crystal  symmetry  case  theory  remark  result
tetragonal HfZrBi  I4mm  (110) face, 7.9 Å film  r2SCAN+SOC  doubtful: it includes the strain energy of another functional's geometry  surface energy 1.25 J/m2
tetragonal BaAg₂GaSn  P4/nmm  (100) face, 9.5 Å film  HSE06 hybrid DFT  -  calculated band gap 0.00 eV
tetragonal Mn₂Ge  I4/mmm  -  GGA-PBEsol  -  volume 12.7 Å³/atom
tetragonal YNi₂Al₂  I4/mmm  (100) face, 7.9 Å film  HSE12s+SOC  doubtful: it includes the strain energy of another functional's geometry  surface energy 1.56 J/m2
monoclinic Fe₃Pt₂Pd  P2/m  (001) face, 13.0 Å film  PBEsol+DMFT  -  largest lasting moment of a d shell in the paramagnet 2.852 μB; largest instantaneous moment of a d shell 2.984 μB
hexagonal ScZrSnC  P-6m2  (11-20) face, 5.0 Å film  DFT-LDA  -  work function 3.57 eV
tetragonal Nb₅Se₄  I4/m  substitutional lithium impurity at the niobium site (7-fold site), 1 in 15  GGA-PBEsol  -  density of states within about 0.4 eV of the Fermi level 0.459 states/eV per atom
Ga4As3Sb  Pmm2  neutral As vacancy (site 2 of 2), 32-atom cell, from the pure elements  r2SCAN+D4  doubtful: it includes the strain energy of another functional's geometry  formation energy 3.63 eV
AsO2  -  P substituting for O (site 1 of 3) in a sheet, 1 in 16  r2SCAN meta-GGA  doubtful  electron affinity 6.06 eV
orthorhombic Cu₅In  Cmmm  substitutional zinc impurity at the copper site (site 1 of 3), 1 in 30  OFR2  doubtful: it includes the strain energy of another functional's geometry  substitution energy 0.00 eV
tetragonal BaCuSn  P4/nmm  -  GGA-PBEsol  -  lowest optical phonon at the zone centre (negative if imaginary) 26.05 cm⁻¹
V3W5  P4/mmm  neutral V-on-W antisite (next to 5 V and 9 W), 32-atom cell, V-rich  r2SCAN+D3(BJ)  doubtful: it includes the strain energy of another functional's geometry  formation energy 0.03 eV